Calculated properties

* Sn2CaK2S4 (space group C2/m): r2SCAN+rVV10 formation energy -1.30 eV/atom
* Sr2CaI6 (space group C2/m), sheet, 1 layer: r2SCAN+D3(BJ) formation energy -2.11 eV/atom
* Li3Hg2In3Se6S2 (space group P1): r2SCAN formation energy -0.86 eV/atom
* ZrHf4BN4 (space group I4/m): SCAN+rVV10 (remark: doubtful: it includes the strain energy of another functional's geometry) formation energy -1.81 eV/atom
* ZrS2I2 (space group P-1), two-dimensional structure, 1 layer: LDA (remark: doubtful: it includes the strain energy of another functional's geometry) formation energy -1.28 eV/atom
* ordered Ge2.5Si1.5C (space group Imm2): rev-vdW-DF2 (remark: doubtful: it includes the strain energy of another functional's geometry) formation energy 0.40 eV/atom
* Fe3W2P (space group P63/mmc): HSE06 (remark: doubtful: it includes the strain energy of another functional's geometry) formation energy -0.04 eV/atom
* CuNiLaSi2 (space group P4/nmm): LDA (remark: doubtful: it includes the strain energy of another functional's geometry) formation energy -0.68 eV/atom
* CaS2C2O6F6 (space group R-3): r2SCAN+D4 (remark: doubtful: it includes the strain energy of another functional's geometry) formation energy -1.88 eV/atom
* Ba3IrO6 (space group C2/m): HSE06 formation energy -2.03 eV/atom
* InRuI6 (space group C2): rev-vdW-DF2 formation energy -0.60 eV/atom
* In4Zn2SeS7 (space group Pm): MACE-MPA-0+D3(BJ) (machine-learned potential) formation energy -0.65 eV/atom